RbOsF6 (space group R-3m) | PBEsol0 | total magnetic moment per atom 0.4 Bohr magnetons per atom
TaMn2AlB4 (space group Pmmm) | rSCAN | total magnetic moment per atom 0.6 Bohr magnetons per atom
MgMnCuPt (space group F-43m) | LDA (VWN) (remark: not the ground state) | total magnetic moment per atom 1.0 Bohr magnetons per atom
Cu2GaTiS4 (space group I-4), fixed Cu2GaAlS4 cell | DFT-PBEsol | total magnetic moment per atom 0.1 Bohr magnetons per atom
Np2Rh2Zn (space group P4/mbm) | PBEsol+SOC | total magnetic moment per atom 1.2 Bohr magnetons per atom
NbTaTi2O8 (space group C222) | DFT-PBEsol | total magnetic moment per atom 0.1 Bohr magnetons per atom
Ni5Al (space group P4/mmm) | PBEsol+SOC | total magnetic moment per atom 0.2 Bohr magnetons per atom
FeCuAs2O6 (space group R3) | DFT-PBEsol | total magnetic moment per atom 0.3 Bohr magnetons per atom
Co4Ga (space group I4/m), -2.4% (001) biaxial strain | DFT (LDA) | total magnetic moment per atom 0.9 Bohr magnetons per atom
V5MnFe4 (space group P4/mmm), +1.5% biaxial strain in the (001) plane | DFT-r2SCAN (remark: doubtful) | total magnetic moment per atom 0.3 Bohr magnetons per atom
UPt2In (space group Fm-3m) | DFT-PBEsol (remark: not the ground state) | total magnetic moment per atom 0.4 Bohr magnetons per atom
BiFeO3 (space group R3c) | DFT-r2SCAN (remark: not the ground state) | total magnetic moment per atom 1.0 Bohr magnetons per atom; vs lab value: BiFeO3 (perovskite): saturation moment per atom 0.01 μB (in a saturating field, 5 K, weak ferromagnetism of canted antiferromagnet, epitaxial film, SQUID magnetometry)